Simulation summary

1. amorphous SiO2 with 4.1 OH per nm², etch step (*O)3SiF + FNO(g) → (*O)2SiF2 + *ONO (FNO breaking the Si-O back bond), at the Si that starts bonded to F at 1.58, O at 1.60, O at 1.61 and O at 1.63 Å, whose 1.60 Å bond breaks, 1.45 nm² cell: HSE06-D3(BJ)//r2SCAN+rVV10 (remark: r2SCAN+rVV10 missed its lab check on barriers; a lower path may exist; one patch of a glass that a learned potential made; one site of one small amorphous model; the reference surface relaxed to a lower form; the surface is metastable, as it has a lower form) activation energy from the adsorbed state 0.60 eV, saddle-point energy relative to the separated-reactant asymptote 0.23 eV, energy barrier for the reverse reaction 0.09 eV, overall forward barrier (maximum energy rise between any two states in reaction order) 0.60 eV
2. Si(111), with one H on each top Si atom, reaction Si-H* + HfCl4 → Si-HfCl3* + HCl (ligand exchange on a hydrogen-ended surface), 1.15 nm² cell: RPBE//r2SCAN+rVV10 (remark: not checked against measurements) activation energy from the adsorbed state 2.31 eV, ΔETS with reactants at infinite separation as reference 2.60 eV, reverse barrier from the adsorbed products 0.33 eV, overall energy barrier including desorption (largest rise from any state to a later one) 2.60 eV